crystal, system, method, remark, result
"hydroxylated α-Al2O3(0001), with 15.3 bridging OH per nm²", "Mo atom (in Cl3HMoO; bonded to O and 3 Cl, and to O of the surface) of the adsorbed product of the step O-MoCl4* + H2O → O-MoCl3(OH)* + HCl (earlier: MoCl5 binds at O-H and loses Cl as HCl), coverage 0.73 per nm²", PBEsol ΔSCF on r²SCAN+rVV10 geometries, "not checked against measurements; the product may have lower forms; less sure, as electrons probably drifted into a level that the hole pulls down; about the mean of a spin-split line; functionals disagree widely; less sure for a transition metal in a compound", core-level Mo 3d5/2 binding-energy shift (relative to Mo bonded to 6 C in gaseous hexacarbonylmolybdenum) 0.70 eV
amorphous InGaZnO4 of low density (5.53 g/cm³), "O atom (of a hydroxyl; neighbours Ga at 1.95 Å (which has 4 O), Zn at 2.07 Å (5 O), Zn at 2.36 Å (5 O); H at 0.968 Å; 0.97 Å from the defect) at interstitial H (charge +1; as a hydroxyl; nearest metals Ga at 2.3 Å, Zn at 2.6 Å, Zn at 2.9 Å, Zn at 3.6 Å and Zn at 3.6 Å)", HSE06 on r²SCAN geometries, such values missed their lab check; a learned potential made the glass; includes a lasting rearrangement of the glass, NQCC C_Q for ¹⁷O -6.46 MHz; electric field gradient asymmetry parameter 0.42
single gas-phase pair of neutral Zn and Mo atoms, "lowest potential curve found, separated-atom asymptote set to zero", scalar-relativistic ωB97M-V, not checked against measurements, interaction energy at a separation of 2.2 Å 0.789 eV; interaction energy at a separation of 2.4 Å 0.088 eV; interaction energy at a separation of 2.6 Å -0.187 eV
bare TiN(100), "tetrakis(dimethylamido)zirconium adsorbed on a full inhibitor layer of acetic acid (bound by AcOH → C2H3O2* + ½ H2; 5.6 per nm²), less one molecule per cell,, 1.78 nm² cell, gas at 10 Pa", transition-state theory on optB88-vdW//r²SCAN+rVV10, not checked against measurements; its electronic state is in doubt; with estimated vibrations, "log10 of the fractional coverage of physisorbed or chemisorbed intact molecules in equilibrium with the gas at 250 °C, not counting reactions -2.2"